DFT results

When a (010)-oriented film of RuSrSi₂ (around 8 Å in thickness, indices relative to the ordered structure's axes) is calculated with PBEsol, the a is 4.605 Å, the b lattice parameter is 8.355 Å, the average nearest-neighbor distance ⟨d_NN⟩ is 2.536 Å and the distance between the outermost atomic planes is 6.492 Å.

When the (100) surface of Y2RhNiAl (Imm2) (4.1 Å film) is calculated with r2SCAN+rVV10, the vacuum work function is 3.32 eV.

When Rh₂YCa (P4/mmm, #123) is calculated with r2SCAN+D3(BJ)-ATM, the formation energy per atom is -0.65 eV atom⁻¹.

We ran sX-LDA on an ultrathin sheet of Zr₂Hf₃S₄Se₆ (Cm, #8) (layer count 2) (remark: doubtful) and found that its ionisation energy is 6.42 eV.

We ran PET-MAD-S 1.6 (machine-learned potential) on ordered In₀.₈Ga₀.₂Te (Immm, #71) and found that its softest optical mode frequency at q = 0 (negative if unstable) is 33.47 cm-1.

We ran HSE06 on Co₅Fe (101̄0) (P3̄m1, #164) (10.2 Å thick) (remark: doubtful: the cells may differ in a second way, such as a distortion that only some of them made, so their differences needn't come from the stated change) and found that its vacuum work function is 4.55 eV.

When Te-site Sb in a sheet of WSTe (1 of 12 replaced) is calculated with HSE06 (remark: doubtful: it includes the strain energy of another functional's geometry), the ΔE_sub is 1.54 eV.

When ordered LaSe₀.₅S₁.₅ (Imm2, #44) is calculated with HSE06, the energy of mixing ΔE_mix (reference states: LaSe₂ and LaS₂, both in space group Immm) is -12.68 meV atom⁻¹.

When Ni₂Pd₄Si₇Ge (Cm, #8) is calculated with PBEsol, the volume is 14.7 Å³ per atom.

When ZnZr₂Mg₂ (I4/mmm, #139) is calculated with PBEsol, the N(E) within ~0.2 eV of E_F is 0.690 states/eV per atom, the Voigt–Reuss–Hill shear modulus is 34.86 GPa, the aggregate Young's modulus Y (VRH) is 89.83 GPa, the stiffness matrix element C11 is 102.2 GPa, the stiffness matrix element C12 is 60.61 GPa and the stiffness matrix element C13 is 56.91 GPa.

When a neutral Al interstitial in Al₇GaN₇As (Pm, #6) (32-atom simulation cell, with respect to the elemental phases) is calculated with LDA (remark: doubtful: it includes the strain energy of another functional's geometry), the formation enthalpy is 4.71 eV.

When Ta₂HfGe₂ (100) (P4/mbm, #127) (3.5 Å thick) is calculated with r2SCAN+SOC (remark: doubtful: it includes the strain energy of another functional's geometry), the surface energy σ is 2.45 J/m².

When the (110) surface of TaRuCoGa (F-43m) (4.3 Å film) is calculated with HSE06 (remark: doubtful: it includes the strain energy of another functional's geometry), the surface energy σ is 2.39 J/m².

When a neutral Ni-on-Mn antisite defect in NiPtFeMn (Imm2, #44) (32-atom simulation cell, with respect to the elemental phases) is calculated with OFR2 (remark: doubtful: it includes the strain energy of another functional's geometry), the formation enthalpy is 0.30 eV.

We ran vdW-DF on Sc2TiRu3Si3 (Cm) and found that its N(E) within ~0.4 eV of E_F is 0.438 states/eV per atom.

When ordered Zr₀.₅Ti₀.₅O₂ (Cm, #8) is calculated with PBEsol, the volume is 13.3 Å³ per atom.

We ran SevenNet-l3i5 (machine-learned potential) on PdCoY₄ (C2/c, #15) and found that its volume is 24.9 Å³ per atom.

When Ni₂DySi₂ (I4/mmm, #139) is calculated with MVS, the net magnetization is 1.01 Bohr magnetons per atom.

We ran PBEsol+D3(BJ) on Cu₂MgSiS₂Te₂ (Fmm2, #42) and found that its electron effective mass m* is 0.30 m₀.

When a neutral O interstitial defect in SnAuSb₂ (I4̄2d, #122) (supercell of 32 atoms) is calculated with LDA, the N(E) within ~0.4 eV of E_F is 0.412 states/eV per atom.

When W substituting for Lu in zircon-type LuVO4 (I41/amd) (1 in 6) is calculated with r2SCAN+D3(BJ)-ATM, the M_tot per cell is 3 Bohr magnetons and the maximum site-projected spin moment is 0.896 Bohr magnetons.

We ran HSE06 on In₄ZnPd (101) (P4/mmm, #123) (3.7 Å thick) (remark: doubtful) and found that its vacuum work function is 4.08 eV.

When CuSc₄Mg₃ (110) (P4/mmm, #123) (9.2 Å thick) is calculated with r2SCAN+D3(BJ) (remark: doubtful: it includes the strain energy of another functional's geometry), the surface energy σ is 1.39 J/m².

When Sc5Pt4Zn (P4/mmm) is calculated with HSE06, the calculated E_g is 0.00 eV.

We ran HISS on W-site Ta (site 1 of 3) in W₃NbSe₆Te₂ (Pm, #6) (1 of 6 replaced) and found that its N(E) within ~0.4 eV of E_F is 0.293 states/eV per atom.

When the (11-20) surface of Y2CN2O2 (P-3m1) (9.2 Å film) is calculated with r2SCAN+rVV10, the electron affinity is 1.28 eV.

When Mn-site Fe in MnMg₃O₄ (Cmmm, #65) (1 of 8 replaced) is calculated with r2SCAN+rVV10, the ΔE_sub is 1.37 eV.

When Nb-site Ti in Nb₂FeBa₃O₉ (P3̄m1, #164) (1 of 6 replaced) is calculated with PBEsol+DMFT, the maximum PM-phase persistent d-shell moment is 4.760 Bohr magnetons and the largest unscreened (instantaneous) d-shell local moment is 4.784 Bohr magnetons.

We ran rVV10 on N-site Sn in AgNCO (P2₁/m, #11) (1 of 8 replaced) and found that its M_tot per cell is 1 Bohr magnetons and its maximum site-projected spin moment is 0.103 Bohr magnetons.

When TaVMoC2 (R3m) is calculated with PBEsol, the N(E) within ~0.4 eV of E_F is 0.584 states/eV per atom.

We ran LDA on Pt-site Mo in half-Heusler PtTiGe (F4̄3m, #216) (1 of 8 replaced) (remark: doubtful: the moment doesn't fit the electron count, so bands are partly filled on this k-mesh) and found that its M_tot per cell is 1.793 Bohr magnetons and its maximum site-projected spin moment is 0.280 Bohr magnetons.

When a neutral Ge-on-Sc antisite defect (next to 6 Ga and 1 Ge) in Ga₃Sc₄Ge (Pmm2, #25) (32-atom simulation cell, with respect to the elemental phases) is calculated with HSE06 (remark: doubtful: it includes the strain energy of another functional's geometry), the formation enthalpy is 2.54 eV.